First-principles data

Q: What does r2SCAN give for orthorhombic NaTlCa₂F₈ (Pmmm, #47)?
A: The effective hole mass parallel to b is 1.0 m_0.

Task: estimate the r2SCAN result for orthorhombic Ti₃ZnB₄ (Pmmm, #47).
Answer: average Bader volume of Ti 9.1 Å³, average Bader volume of Zn 16.3 Å³ and average Bader volume of B 9.3 Å³

Task: estimate the r2SCAN result for LaAgF4 (P4/mmm).
Answer: incompressibility 74 GPa

Task: estimate the r2SCAN result for orthorhombic VPt₅ (Cmmm, #65).
Answer: DOS(EF) (with SOC) 1.07 per eV per atom and atomization energy per atom with SOC 5.44 eV per atom

Q: What does r²SCAN+U shifted to the HSE06 gap give for MgCdMnF6 (P-31c)?
A: The direct absorption onset at α = 1 μm⁻¹ is 5.37 eV, the calculated optical absorption onset relative to Eg is 0.99 eV, the direct absorption onset at α = 10 μm⁻¹ is 7.71 eV, the direct absorption coefficient at 589 nm is 0.00 per μm and the η_max of an ideal 0.5 μm thick solar cell (direct transitions only) is 0.0 %.

Q: What does r2SCAN give for monoclinic Sc₂V₄Ga₃C₃ (C2/c, #15)?
A: The DOS at the Fermi level is 0.55 per eV per atom.

Q: What does r2SCAN give for tetragonal ordered LaPd₂Sn₁.₅Ge₀.₅ (P4̄m2, #115)?
A: The E_f is -0.84 eV per atom.

Task: estimate the r2SCAN result for monoclinic BiZrS₂ (C2/c, #15).
Answer: DOS(EF) (with SOC) 0.45 per eV per atom

Task: estimate the r²SCAN+rVV10 result for tetragonal ordered Sr₀.₅Ca₀.₅ZnBi₂ (I4mm, #107).
Answer: unscreened plasma energy of the conduction electrons 4.20 eV, lowest principal unscreened plasma frequency 0.87 eV, energy of the lowest plasmon mode 12.26 eV, solar absorptivity of the opaque material 47 %, fraction of daylight transmitted by a 10-nm-thick film 26 % and spectral extent of optical hyperbolicity 1.07 eV

Task: estimate the r²SCAN+rVV10 result for monoclinic LaAgSnSe₃ (P2₁/m, #11).
Answer: calculated smallest same-k valence-to-conduction gap with SOC 1.54 eV

Task: estimate the r2SCAN result for Y2TiPt3Si4 (P-4m2).
Answer: G 57.5 GPa, elastic modulus (E) 153 GPa, Poisson's ratio σ 0.33, ρ 8.79 g/cm3, K 153 GPa and universal anisotropy index A^U 0.09

Q: What does r²SCAN+rVV10 give for trigonal CsYCdCl₆ (P312, #149)?
A: The valence-band separation Ev1 − Ev2 is 0.00 eV.

Q: What does r2SCAN give for tetragonal Nb₅Ir₄Ga (P4/mmm, #123)?
A: The first-neighbor distance r(Nb–Ir) is 2.77 Å and the dNN(Ga–Ga) is 2.86 Å.

Q: What does r2SCAN give for WCr2Rh9 (R3m)?
A: The Drude plasma energy ħΩ_p is 4.42 eV, the root-mean-square Fermi velocity is 3.42 ×10⁵ m/s, the λ × ρ0 is 9.36 ×10⁻¹⁶ Ω m², the lowest plasma frequency ωp is 3.33 eV, the max. plasma freq. is 4.87 eV and the ρ × λ (best axis) is 7.92 ×10⁻¹⁶ Ω m².

Q: What does r2SCAN give for rhombohedral Mg₂Hf₂Rh₃ (R3̄m, #166)?
A: The CIELAB lightness is 77, the a* (CIELAB colour) is -3, the b* is 10 and the CIELAB chroma is 10.

Task: estimate the r2SCAN result for monoclinic Zn₃Al₄ (C2/m, #12).
Answer: interband imaginary permittivity ε″ at 0.5 eV 204, interband imaginary permittivity ε″ at 0.75 eV 128, interband imaginary permittivity ε″ at 1 eV 73, interband imaginary permittivity ε″ at 1.25 eV 53, interband imaginary permittivity ε″ at 1.5 eV 42 and interband imaginary permittivity ε″ at 2 eV 23

Task: estimate the r²SCAN+rVV10 result for orthorhombic CsLuBeSe₃ (Cmcm, #63).
Answer: distance to the convex hull 0.0 meV per atom, cohesive energy (E_coh) 4.52 eV per atom and ρ 5.56 g/cm3

Task: estimate the r2SCAN result for tetragonal La₂YAl₂ (P4/mbm, #127).
Answer: electron occupation of the 5d subshell per lanthanum atom 2.2, occupied La 5d band center relative to the Fermi level -1.08 eV, electron occupation of the 4f subshell per lanthanum atom 0.1, occupied La 4f band center relative to the Fermi level -0.66 eV, electron occupation of the 4d subshell per yttrium atom 1.7 and occupied Y 4d band center relative to the Fermi level -1.02 eV

Task: estimate the r²SCAN+U result for cubic Mn₂In₂O₇ (Fd3̄m, #227).
Answer: K/μ 1.99, longitudinal wave velocity 7.49 km s⁻¹, transverse elastic wave velocity vt 4.11 km s⁻¹, mean sound speed 4.58 km s⁻¹, Debye temp. 623 K and minimum lattice thermal conductivity 1.8 W m⁻¹ K⁻¹

Q: What does r²SCAN+rVV10 give for monoclinic Gd(OH)₂Br (P2₁/m, #11)?
A: The principal EFG component Vzz at the Gd site is 15.8 ×10²¹ V/m², the (Vxx − Vyy)/Vzz at the Gd site is 0.11, the Gd NQCC (absolute value) is 486 MHz, the position of the highest-frequency peak in the gadolinium NQR spectrum is 244 MHz, the principal EFG component Vzz at the Br site is 8.47 ×10²¹ V/m² and the (Vxx − Vyy)/Vzz at the Br site is 0.78.

Q: What does r2SCAN give for orthorhombic Mg₂Rh₂Ge (Immm, #71)?
A: The real dielectric function ε1(633 nm) is -2.0 and the imaginary permittivity ε″ at 633 nm is 10.

Q: What does r²SCAN+rVV10 give for triclinic C₂H₉N₅O₇ (P1̄, #2)?
A: The elastic tensor component C44 is 15.2 GPa, the elastic tensor component C55 is 11.1 GPa, the elastic tensor component C66 is 13.0 GPa, the elastic tensor component C14 is -1.0 GPa, the elastic tensor component C15 is 1.2 GPa and the elastic tensor component C16 is 3.5 GPa.

Task: estimate the r²SCAN+rVV10 result for monoclinic Rb₂KTlCl₆ (P2₁/c, #14).
Answer: electron m* (∥ b) 1.2 m_0, electron m* at 8° relative to the a–b plane normal 1.3 m_0 and electron effective mass along a direction 8° from [100] 1.7 m_0

Task: estimate the r2SCAN result for triclinic Ra₂Rh₃O₈ (P1̄, #2).
Answer: total magnetic moment per atom 0.00 μB/atom

Task: estimate the r2SCAN result for TaCuGe (Pnma).
Answer: elastic tensor component C44 93.9 GPa, elastic tensor component C55 76.2 GPa and elastic tensor component C66 104 GPa

Q: What does r²SCAN+rVV10 give for rhombohedral K₅AtCl₄ (R3̄m, #166)?
A: The mean atomic volume is 33.1 Å^3/atom.

Q: What does r2SCAN give for tetragonal CaNiSb (I4₁md, #109)?
A: The Ca 3d partial density of states at the Fermi level per eV per Ca atom is 0.20, the Ni 3d partial density of states at the Fermi level per eV per Ni atom is 0.64, the Sb 5s partial density of states at the Fermi level per eV per Sb atom is 0.017 and the Sb 5p partial density of states at the Fermi level per eV per Sb atom is 0.44.

Task: estimate the r²SCAN+rVV10 result for Rb2KGdCl6 (Fm-3m).
Answer: electron occupation of the 4p subshell per rubidium atom 6.0, occupied Rb 4p band center relative to the valence band maximum -9.01 eV, electron occupation of the 3p subshell per potassium atom 6.0, occupied K 3p band center relative to the valence band maximum -10.49 eV, electron occupation of the 5d subshell per gadolinium atom 1.7 and electron occupation of the 4f subshell per gadolinium atom 7.1

Task: estimate the r2SCAN result for Chevrel-phase Mo₃Te₄.
Answer: mean Bader charge on molybdenum atoms 0.58 e and mean Bader charge on tellurium atoms -0.44 e

Q: What does HSE06 give for cubic CdRh₂S₄ (Fd3̄m, #227)?
A: The calculated direct band gap is 2.12 eV and the calculated band gap with SOC is 1.94 eV.

Task: estimate the r2SCAN result for Y3Mg3Co (Fd-3m).
Answer: DOS at the Fermi level 0.81 per eV per atom

Task: estimate the r²SCAN+rVV10 result for triclinic C₈H₈BrNO (P1̄, #2).
Answer: mean atomic volume 10.4 Å^3/atom